{"compound": "amorphous ternary oxide containing gallium and zinc in a mole ratio of 1 to 2", "system": "Zn atom (bonded to 3 O and 1 H; to 4 O without the defect; 1.92 Å from the defect) at an O vacancy holding two H (charge 0; as two H on metals; the missing O was bonded to 1 Ga and 3 Zn; nearest metals Zn at 2.0 Å, Ga at 2.2 Å, Zn at 2.3 Å, Zn at 2.3 Å and Ga at 3.3 Å)", "method": "r²SCAN", "remark": "such values missed their lab check; a learned potential made the glass", "quadrupole coupling C_Q of ⁶⁷Zn [MHz]": 37.9, "field-gradient asymmetry η": 0.24}
{"compound": "amorphous Ga-Zn oxide (Ga:Zn = 1:5)", "system": "Zn atom (bonded to 4 O at 1.94 to 2.04 Å), defect-free, quenched sample 5", "method": "LAK on r2SCAN geometries", "remark": "such values missed their lab check; a learned potential made the glass", "quadrupole coupling C_Q of ⁶⁷Zn [MHz]": 21.0}
{"compound": "amorphous ternary oxide containing indium and zinc in a mole ratio of 1 to 2", "system": "Zn atom (bonded to 4 O; 3.21 Å from the defect) at interstitial H (charge -1; as H on metal; nearest metals Zn at 1.6 Å, Zn at 1.7 Å, Zn at 3.2 Å, Zn at 3.2 Å and Zn at 3.2 Å)", "method": "LAK on r2SCAN geometries", "remark": "such values missed their lab check; a learned potential made the glass; usually not the lowest form at this charge", "quadrupole coupling C_Q of ⁶⁷Zn [MHz]": 18.2}
{"compound": "amorphous ternary oxide containing indium and zinc in a mole ratio of 1 to 3", "system": "Zn atom (bonded to 4 O; 3.35 Å from the defect) at an O vacancy holding two H (charge 0; as two H on metals; the missing O was bonded to 4 Zn; nearest metals Zn at 1.7 Å, Zn at 2.0 Å, Zn at 2.5 Å, Zn at 3.1 Å and Zn at 3.4 Å)", "method": "r²SCAN", "remark": "such values missed their lab check; a learned potential made the glass; includes a lasting rearrangement of the glass", "quadrupole coupling C_Q of ⁶⁷Zn [MHz]": -19.1, "field-gradient asymmetry η": 0.51}